Q: What does r2SCAN+rVV10 give for layered hexagonal (held flat) ZnO with S on 4.17% of the anion sites (stress-free, Zn48O46S2 cell)?
A: The mean Bader charge of Zn is 1.30 e, the mean Bader charge of O is -1.31 e and the mean Bader charge of S is -1.01 e.

Task: estimate the r2SCAN+rVV10 result for HBr on chlorine-treated α-Al2O3(0001) with 5.1/nm² terminal Cl and 5.1/nm² bridging OH (associative (non-dissociative) adsorption at 0.73 nm⁻²).
Answer: net Bader charge on the adsorbate 0.01 e and vacuum level shift on adsorption -0.24 eV

Task: estimate the r2SCAN+rVV10 result for a 4-atom Pd cluster on Ag(111) (lowest flat-lying form).
Answer: shortest Pd-Pd distance within the cluster 2.70 Å, shortest distance to a surface Ag atom 2.66 Å, net Bader charge on the cluster -0.51 e, net Hirshfeld spin moment on the cluster 0.0 μB and adhesion energy against the free cluster frozen in this shape (positive if bound) 8.10 eV

Q: What does rev-vdW-DF2 give for the band of the antisymmetric C-H stretch of CH3 bonded to N (the 2nd highest in wavenumber of 3 such; 2 modes per cell) at the reacting site after the step SiMe2(NMe2)2 → SiMe2(NMe2)* + NMe2* on (-111)-oriented monoclinic HfO2 with a bare surface (lateral cell size 1.3 nm²) (remark: the product may have lower forms)?
A: The mean length of the stretching bonds is 1.104 Å.

Task: estimate the r²SCAN result for an O atom (bonded to 1 In and 2 Zn; 3.57 Å from the defect) at an O vacancy with one H 2.8 Å away (charge -1; as H on metal; the missing O was bonded to 1 In, 1 Ga and 2 Zn; the metals nearest to the vacant site are Ga at 1.5 Å, In at 1.8 Å, Zn at 2.7 Å, Zn at 2.9 Å and Zn at 3.0 Å) in amorphous InGaZnO_x (In/Ga/Zn molar ratio 3/1/2) (remark: such values missed their lab check; a learned potential made the glass; it may ionize in a larger cell; metals trap two of the electrons, and in HSE06 such forms are almost never as stable as charge +1).
Answer: quadrupole coupling C_Q of ¹⁷O 4.05 MHz and field-gradient asymmetry η 0.05

Task: estimate the HSE06-D3(BJ)//r2SCAN+rVV10 result for the ligand transfer F* + AlCl(CH3)2 → CH3* + AlFCl(CH3), which hands CH3 to a top In atom (originally bonded to 6 F) on InF3 (01-12) (lateral cell area of 1.17 nm²) (remark: r2SCAN+rVV10 missed its lab check on barriers; a more strongly bound state lies off this path).
Answer: overall barrier (largest rise from any state to a later one, desorption included) 1.76 eV

Task: estimate the HSE06 result for zirconium replacing aluminum in ordered Ga0.25Al0.75P (P-43m) (chemically ordered alloy, elemental reservoirs (Δμi = 0 for all species)) (remark: a hybrid suits this metal reservoir poorly; not checked against measurements).
Answer: formation energy with Fermi level in mid gap 0.80 eV, most stable charge with Fermi level in mid gap 1 e, formation energy with Fermi level at valence band top (charge +1) -0.36 eV and formation energy with Fermi level at valence band top (charge 0) 1.24 eV

Task: estimate the r2SCAN on HSE06 geometries result for C on O's site next to N on O's site in monoclinic ZrO2 (P21/c) (charge 0, spin 1/2, on the O site with 4 Zr at a mean 2.21 Å and the O site with 3 Zr at a mean 2.09 Å, about C1 symmetry, nucleus: O with 4 Zr at 2.12 to 2.28 Å, 3.4 Å from the atom with the most spin) (remark: this charge is never the stable one).
Answer: quadrupole coupling eQVzz/h of ¹⁷O -0.99 MHz and net spin on the atom (in its Voronoi cell) 0.017 electrons

Task: estimate the HISS result for H interstitial close to the Ge(001)/HfO2 interface (1.2 Å into the Ge from interface 2, the lower (001) face of Ge against HfO2, bonded to 1 O at charge +1, bonded to 1 O at charge -1) (remark: one site in one model; includes a wider rearrangement of the stack; the H stays a proton, with its electrons on the stack's own atoms; its depth differs with its charge; the same calculation in HSE06 missed its lab check).
Answer: transition level above valence band of Ge (+1/-1) 0.89 eV

Task: estimate the r2SCAN+rVV10 result for a loss peak (mostly the O-H stretch of weakly hydrogen-bonded OH bonded to Si) in the infrared difference spectrum (after less before, reacting groups only, field normal to the surface, 20 cm-1 line width) of the step O-MoCl4* + H2O → O-MoCl3(OH)* + HCl (earlier: MoCl5 binds at O-H and loses Cl as HCl) on α-cristobalite SiO2(101) surface with 4.9 single silanol groups per nm² (lateral cell size 1.6 nm²) (remark: not checked against measurements; the product may have lower forms).
Answer: infrared intensity lost (per cell, as that of one line of the same height) 9.3 km/mol

Q: What does HSE06 give for magnesium replacing aluminum adjacent to scandium replacing aluminum in 2H-aluminum nitride (charge 0, spin 1/2, about Cs symmetry, nucleus: Mg with 4 N at 1.99 to 2.21 Å, part of the defect, 2.21 Å from the atom with the most spin) (remark: the isotropic part lacks core polarization)?
A: The isotropic ²⁵Mg hyperfine coupling a is 9.32 MHz and the axial ²⁵Mg hyperfine coupling b (A∥ = a + 2b) is -1.78 MHz.

Task: estimate the r2SCAN+rVV10 result for perovskite CaTiO3 with 1 La for Ca and 1 Na for Ca in 8 formula units (lowest arrangement found, stress-free, space group Pm) (remark: not checked against measurements).
Answer: calculated band gap 2.82 eV

Task: estimate the HSE06 result for phosphorus replacing carbon adjacent to a carbon interstitial in 4H-silicon carbide (C k-site, spin moment 1 μB at q = +2, 0 μB at q = +1, not the ground-state structure at q = +1 but a metastable one) (remark: the pair isn't bound at some charges; such values missed their lab check).
Answer: emission width at 0 K (electron capture at charge +2) 0.32 eV and emission width at 0 K (hole capture at charge +1) 0.45 eV

Q: What does PBE0-D3(BJ)/SMD//B3LYP-D4 give for the aqueous cleavage of the B-O bond of B(OH)F-OSi(OH)3 (a cluster model of borosilicate glass) by H2F3⁻ (3 further explicit waters, etchant at 1 mol/L, associative path) (remark: this method missed its lab check)?
A: The Gibbs energy of the reactant complex relative to the separated reactants (25 °C) is 8.5 kJ/mol, the Gibbs energy of the first transition state relative to the separated reactants (B-F forms and 2 H transfers, 25 °C) is 26.1 kJ/mol, the Gibbs energy of the intermediate relative to the separated reactants (adduct, 25 °C) is -24.0 kJ/mol and the Gibbs energy of the product complex relative to the separated reactants (25 °C) is -20.0 kJ/mol.

Task: estimate the LC-ωPBE-D3(BJ)/SMD//B3LYP-D4 result for the aqueous oxidation of the Si-Si bond of SiF3-SiF3 (a cluster model of silicon) by peracetic acid (1 M etchant, +3 explicit H2O, multi-step oxidation) (remark: this method missed its lab check; the change with temperature is unreliable).
Answer: log10 of the Eyring rate per bond in s⁻¹ (80 °C, 1 mol/L of etchant) 7.3

Task: estimate the r2SCAN with HSE06 band edges result for an interstitial gold atom in hexagonal indium nitride (at Δμ(Au) = -0.94 eV vs. the element) (remark: an unsure finite-size correction; a lower state may be missing; the defect may not keep this charge in a larger cell; not checked against measurements).
Answer: formation energy with Fermi level at valence band top (charge +2) 4.30 eV